First-principles data

## CaSeO3 (Pnma), (110) slab, 5.2 Å film
HSE06@PBE results
calculated band gap: 6.01 eV